Simulation summary

Crystal & Symmetry & System & Theory & Result \\
\hline
Ni3Ti-type HfPd$_3$(0001) surface & - & - & r2SCAN & specific surface energy 1.79 J m⁻² \\
CsCl-type RuSi & Pm-3m & (210) surface & r²SCAN+rVV10 & vacuum work function 4.79 eV \\
FeSn$_{23}$Ge$_8$Te$_{32}$ & No. 8 & - & r²SCAN+rVV10 & modulus of elasticity in shear 22 GPa; modulus of elasticity 56 GPa \\
Cs$_3$Bi$_7$Se$_{12}$ & No. 8 & - & a learned potential, on slabs that it relaxed and DFT didn't & average surface energy of the equilibrium crystal shape from slabs relaxed with a machine-learned potential rather than DFT 0.37 J m⁻²; fractional contribution of the dominant facet family to the Wulff surface area, using MLFF-relaxed rather than DFT-relaxed slabs 18 %; flatness of the Wulff polyhedron based on surface slabs relaxed only with a machine-learned force field 1.27; Wulff shape elongation (MLIP-relaxed slabs, no DFT relaxation) 1.04; equilibrium morphology sphericity (slabs optimised by ML potential, not by DFT) 0.93 \\
Zr$_3$RhN & No. 63 & - & r2SCAN & calculated density 7.70 g cm⁻³; energy relative to competing phases -6 meV per atom; cohesive energy 6.66 eV atom⁻¹; density of states at the Fermi energy 0.52 per eV per atom \\
ZnMnTeO$_6$ & No. 149 & - & r²SCAN+U+rVV10 & ΔE$_f$ -1.53 eV atom⁻¹ \\
Fe2MoAl & Fm-3m & - & r2SCAN & mean formation energy of a set of vacancies 1.61 eV \\
Au$_3$Li$_2$Sm & P4/mmm, no. 123 & - & r2SCAN & average surface energy of the equilibrium crystal shape 0.79 J m⁻²; flatness of the equilibrium crystal shape 1; elongation of the equilibrium crystal habit 1.06; Wulff crystal sphericity 0.96; E$_f$ of a 5 nm nanoparticle -0.521 eV atom⁻¹ \\
PbZn2GeN4 & Pmn21 & - & r2SCAN & ΔE$_f$ 0.03 eV atom⁻¹ \\
ZnAlSbTe & No. 160 & - & r2SCAN & optical dielectric constant calculated with r2SCAN 9.02 \\
Hf$_3$Cr$_2$Ga$_6$ & No. 59 & - & r2SCAN & mean formation energy of a set of vacancies 1.07 eV \\
YGeO & No. 129 & - & r2SCAN & modulus of elasticity in shear 25 GPa; modulus of elasticity 67 GPa \\